Computed values

ωB97M-V//ωB97X-D3(BJ) predicts that formation of the H⁺ fragment ion from gaseous SiHFCl⁺ by neutral loss of SiFCl (remark: not checked against measurements) has a 0 K dissociation energy of 7.24 eV. ωB97M-V//ωB97X-D3(BJ) gives the gas-phase dissociation TeHPh⁻ → TeH⁻ + Ph (remark: not checked against measurements; the ion is at best metastable) a 0 K dissociation energy of 0.54 eV. ωB97M-V//ωB97X-D3(BJ) gives the gas-phase dissociation InMe2(SMe)⁺ → InMe(SMe) + CH3⁺ (remark: not checked against measurements) a 0 K dissociation energy of 4.41 eV. ωB97M-V//ωB97X-D3(BJ) predicts that the gas-phase dissociation CH2NHMe⁻ → CH3NHCH + H⁻ (parent molecule: methylaminomethyl radical) (remark: not checked against measurements; more diffuse functions might bind the anion more; the ion is at best metastable) has a 0 K dissociation energy of 1.68 eV. ωB97M-V//ωB97X-D3(BJ) predicts that the reaction InCl$_{2}$(PH$_{3}$)⁺(g) → InCl$_{2}$(g) + PH$_{3}$⁺(g) (remark: not checked against measurements) has a 0 K dissociation energy of 3.28 eV. ωB97M-V//ωB97X-D3(BJ) predicts that the breakup of the free negative ion SiF$_{3}$(OSiH$_{3}$)⁻ into SiF$_{2}$(OSiH$_{3}$)⁻ and F fragments (remark: not checked against measurements; the ion is at best metastable) has a 0 K dissociation energy of 4.13 eV. ωB97M-V//ωB97X-D3(BJ) predicts that Al(NCO)⁺(g) → Al(g) + NCO⁺(g) (remark: not checked against measurements) has a 0 K dissociation energy of 7.82 eV. ωB97M-V//ωB97X-D3(BJ) predicts that the gas-phase dissociation TaCl2(OMe)⁺ → TaCl2⁺ + OCH3 (remark: not checked against measurements) has a 0 K dissociation energy of 5.88 eV. ωB97M-V//ωB97X-D3(BJ) gives the gas-phase dissociation MoCl4(NCMe)2⁻ → MoCl4(NCMe)⁻ + MeCN (NCMe: acetonitrile) (remark: not checked against measurements) a 0 K dissociation energy of 0.62 eV. ωB97M-V//ωB97X-D3(BJ) predicts that the breakup of the free negative ion SnBrI$_{3}$⁻ into SnBrI$_{2}$⁻ and I fragments (remark: not checked against measurements) has a 0 K dissociation energy of 1.00 eV. ωB97M-V//ωB97X-D3(BJ) gives the gas-phase dissociation FeH2(CO)2⁺ (rearranged) → FeH2(CO)⁺ (rearranged) + CO (remark: not checked against measurements; unsure, as CCSD(T) disagrees) a 0 K dissociation energy of 1.08 eV. ωB97M-V//ωB97X-D3(BJ) predicts that the gas-phase dissociation IrCp(CO)(PF3)⁻ → IrCp(CO) + PF3⁻ (remark: not checked against measurements; a ground state's spin is unsure) has a 0 K dissociation energy of 3.60 eV. ωB97M-V//ωB97X-D3(BJ) predicts that the gas-phase dissociation Mo(CO)2(NO)⁺ → Mo(CO)2 + NO⁺ (remark: not checked against measurements; a ground state's spin is unsure) has a 0 K dissociation energy of 5.24 eV. ωB97M-V//ωB97X-D3(BJ) gives the gas-phase dissociation SnEtCl⁺ → SnEt⁺ + Cl (remark: not checked against measurements) a 0 K dissociation energy of 2.54 eV. ωB97M-V//ωB97X-D3(BJ) predicts that the gas-phase dissociation MoCl3(OMe)⁺ → MoCl2(OMe) + Cl⁺ (remark: not checked against measurements) has a 0 K dissociation energy of 8.10 eV. ωB97M-V//ωB97X-D3(BJ) predicts that the gas-phase dissociation MoCp(NH2)2⁻ → Mo(NH2)2⁻ + Cp (remark: not checked against measurements; a ground state's spin is unsure) has a 0 K dissociation energy of 3.38 eV. ωB97M-V//ωB97X-D3(BJ) predicts that the gas-phase dissociation W(iPr)Cl5⁺ (rearranged) → W(iPr)Cl4 + Cl⁺ (remark: not checked against measurements) has a 0 K dissociation energy of 7.80 eV. ωB97M-V//ωB97X-D3(BJ) predicts that the gas-phase dissociation GeHBr⁻ → GeH + Br⁻ (remark: not checked against measurements) has a 0 K dissociation energy of 1.50 eV. ωB97M-V//ωB97X-D3(BJ) predicts that the gas-phase dissociation Al(C5Me5)Me⁻ (rearranged) → AlMe + C5Me5⁻ (remark: not checked against measurements) has a 0 K dissociation energy of 1.43 eV. ωB97M-V//ωB97X-D3(BJ) predicts that the gas-phase dissociation GaCl(NMe2)2⁺ → GaCl(NMe2) + NMe2⁺ (remark: not checked against measurements; a ground state's spin is unsure; the ion is taken intact, though it has a lower isomer) has a 0 K dissociation energy of 4.11 eV. ωB97M-V//ωB97X-D3(BJ) gives the gas-phase dissociation of the weakly bound complex SiCl(NH$_{3}$)⁻ into Si(NH$_{3}$) and Cl⁻ (remark: not checked against measurements) a 0 K dissociation energy of 1.32 eV. ωB97M-V//ωB97X-D3(BJ) gives the gas-phase dissociation TaOF⁺ → TaF⁺ + O (remark: not checked against measurements) a 0 K dissociation energy of 7.19 eV. ωB97M-V//ωB97X-D3(BJ) gives In(O$_{2}$CH)⁺ formation via neutral loss of O$_{2}$CH from In(O$_{2}$CH)$_{2}$⁺ in the gas phase (remark: not checked against measurements) a 0 K dissociation energy of 3.88 eV. ωB97M-V//ωB97X-D3(BJ) gives the gas-phase dissociation SnH3Me⁺ → SnH3 + CH3⁺ (remark: not checked against measurements) a 0 K dissociation energy of 3.18 eV.